First-principles data

At the r2SCAN+rVV10 with HSE06 band edges level, Re incorporated on the Cd sublattice (Re(Cd)) in cadmoselite (cadmium selenide) (remark: a charge may not be stable) shows a highest thermodynamically stable charge state of 3 e. According to HSE06, Sc on Ta's site in Aurivillius-phase SrBi2Ta2O9 (space group Cmc21) (remark: a further charge may be stable) has a highest thermodynamically stable charge state of 2 e and a lowest value of q among the stable charge states of -2 e. At the DD-RSH-CAM level, In incorporated on the C sublattice (In(C)) in silicon carbodiimide nitride (Si2CN4) (space group Aea2) (remark: a charge may not be stable; the carriers may be the host's own; a further charge may be stable; this method missed its lab check) shows a highest thermodynamically stable charge state of 3 e. At the HSE06 level, Co incorporated on the La sublattice (Co(La)) in hexagonal lanthana (remark: a further charge may be stable; the carriers may be the host's own; a charge may not be stable; this method missed its lab check) shows a highest thermodynamically stable charge state of 4 e. According to HSE06, Sn incorporated on the Mg sublattice (Sn(Mg)) in ordered Mg0.125Zn0.875Se (space group F-43m) (chemically ordered alloy) (remark: a further charge may be stable) has a highest thermodynamically stable charge state of 2 e and a lowest value of q among the stable charge states of 0.00 e. At the r2SCAN with HSE06 band edges level, interstitial Au (Au(i)) in alpha-aluminium fluoride (remark: a lower state may be missing) shows a highest thermodynamically stable charge state of 2 e. At the HSE06 level, an outer-sublayer S site substituted by Cl in suspended monolayer TiS3 shows a q_max (stable charge states) of 1 e and a smallest stable q (signed) of -1 e. At the HSE06 level, In incorporated on the Zn sublattice (In(Zn)) in ordered Mg0.5Zn0.5Se (space group P-4m2) (chemically ordered alloy) (remark: a lower state may be missing; a further charge may be stable; this method missed its lab check) shows a highest thermodynamically stable charge state of 1 e and a lowest value of q among the stable charge states of 0.00 e.